First-principles data

[r²SCAN+rVV10//rev-vdW-DF2] Ir(acac)(CO)2 adsorbed on Ir(111) precovered with 6.2 CH3 per nm², 1.61 nm² cell, acac: acetylacetonate (remark: a rough estimate, and no saddle; the path's top lies elsewhere): energy barrier for the molecule to penetrate the adlayer, relative to the gas phase = 0.01 eV
[r²SCAN+rVV10//rev-vdW-DF2] Al(CH3CH(CH2)CH3)3 adsorbed on Al/Ni-terminated NiAl(110) precovered with 7.3 CO per nm², A = 1.64 nm² (remark: a rough estimate, and no saddle): energy barrier for the molecule to penetrate the adlayer, relative to the gas phase = 0.21 eV
[RPBE//rev-vdW-DF2] H2 on the (110) surface of molybdenum precovered with 12.5 CO species per nm², A = 1.12 nm² (remark: a rough estimate, and no saddle): energy barrier for the molecule to penetrate the adlayer, relative to the gas phase = 0.83 eV
[RPBE//rev-vdW-DF2] Si2H6 adsorbed on Si-terminated TaSi2(10-12) precovered with 6.5 I per nm², 1.53 nm² cell (remark: the search may have missed a lower arrangement of the layer; a rough estimate, and no saddle; the path's top lies elsewhere): energy barrier for the molecule to penetrate the adlayer, relative to the gas phase = 2.28 eV
[r²SCAN+rVV10//rev-vdW-DF2] Ru(C2H5)Cp(CO)2 adsorbed on Ru(0001) precovered with 5.0 C2H5 per nm², 1.59 nm² cell (remark: the search may have missed a lower arrangement of the layer; a rough estimate, and no saddle; the path's top lies elsewhere): energy barrier for the molecule to penetrate the adlayer, relative to the gas phase = 0.59 eV
[r²SCAN+rVV10//rev-vdW-DF2] SiH2Cl2 on Co/Si-terminated CoSi(100) with 8.5 preadsorbed Cl atoms/nm², A = 1.17 nm² (remark: the slab's lower magnetic state isn't used; a rough estimate, and no saddle): energy barrier for the molecule to penetrate the adlayer, relative to the gas phase = 0.61 eV
[optB88-vdW//rev-vdW-DF2] Al(CH3)3* on Al-terminated θ-CuAl2(001) with 8.2 Cl* per nm² already present, A = 1.46 nm² (remark: a rough estimate, and no saddle; the path's top lies elsewhere): energy barrier for the molecule to penetrate the adlayer, relative to the gas phase = 0.23 eV
[optB88-vdW//rev-vdW-DF2] Si2H6 on Si-terminated NbSi2(10-12) with 5.2 I atoms per nm² preadsorbed, A = 1.53 nm² (remark: a rough estimate, and no saddle): energy barrier for the molecule to penetrate the adlayer, relative to the gas phase = 0.27 eV
[optB88-vdW//rev-vdW-DF2] TiCl4 on Si-terminated C54 TiSi2(111) with 10.3 preadsorbed Cl atoms per nm², A = 1.36 nm² (remark: may include a further rebuilding of the surface; a rough estimate, and no saddle; the path's top lies elsewhere): energy barrier for the molecule to penetrate the adlayer, relative to the gas phase = 0.54 eV